Calculated properties

| crystal | symmetry | case | method | result |
|---|---|---|---|---|
| intermetallic VCu | Cmmm, orthorhombic | - | DFT (LDA) | density of electronic states g(E) within roughly 0.2 eV on either side of the Fermi level 1.073 states/eV per atom; average band velocity magnitude at EF 2.734 10⁵ m/s |
| Nb3AsN | Pm-3m, cubic | - | DFT (LDA) | density of electronic states g(E) within roughly 0.2 eV on either side of the Fermi level 0.336 states/eV per atom |
| intermetallic ScAuZnAl | F-43m, cubic | - | DFT-r2SCAN | density of electronic states g(E) within roughly 0.2 eV on either side of the Fermi level 0.273 states/eV per atom; average band velocity magnitude at EF 8.732 10⁵ m/s; unscreened plasma energy averaged over polarisation directions 5.793 eV; orientationally averaged ρλ figure of merit 13.31 10⁻¹⁶ Ω m² |
| Ge3Si2C | I-4m2, tetragonal | biaxial ε∥ = -1%, (001) plane | DFT-r2SCAN | density of electronic states g(E) within roughly 0.2 eV on either side of the Fermi level 0.025 states/eV per atom; elastic strain energy 2.333 meV per atom; average in-plane stress (σxx + σyy)/2 (tensile > 0) -2.021 GPa |
| Ca4AuCu | I422 | - | DFT-HSE06 | density of electronic states g(E) within roughly 0.2 eV on either side of the Fermi level 0.587 states/eV per atom |
| intermetallic Ir5Pt | Cmmm, orthorhombic | biaxial ε∥ = -1%, (001) plane | WC | density of electronic states g(E) within roughly 0.2 eV on either side of the Fermi level 0.998 states/eV per atom |
| intermetallic WRuPtPd | Pmmm, orthorhombic | - | TM | density of electronic states g(E) within roughly 0.2 eV on either side of the Fermi level 0.884 states/eV per atom; average band velocity magnitude at EF 3.170 10⁵ m/s |
| CaPdGa2Pb | I4mm | - | DFT (LDA) | density of electronic states g(E) within roughly 0.2 eV on either side of the Fermi level 0.343 states/eV per atom |